First-principles data

r2SCAN+rVV10 run on 8H-silicon carbide finished: shear modulus = 203 GPa, Young's modulus = 470 GPa; vs experimental value: SiC (phase not stated): shear modulus 168 GPa (298 K), Young's modulus 480 GPa (fibre)
r2SCAN run on Hf5Re12Os12 [I-43m, cubic], dilute Cu solute finished: heat of solution of Cu = 0.60 eV, heat of solution of Cu at saturation = 0.60 eV, change of volume by one atom of Cu = -5.1 Å³, excess of the heat at saturation over that from the element = 0.00 eV
r2SCAN run on V2CdC [P-3m1, trigonal] finished: density = 7.18 g/cm³, energy above competing phases = 43 meV/atom, cohesive energy = 4.87 eV/atom, states at Fermi level = 0.70 per eV per atom
r2SCAN run on Mg4Ir7As6 [Im-3m, cubic], interstitial H atom (H_i) finished: binding energy of one added H atom = -0.66 eV, volume that one added H atom takes up = 3.9 Å³, change of the cell's net moment with one H atom added = 0.00 μB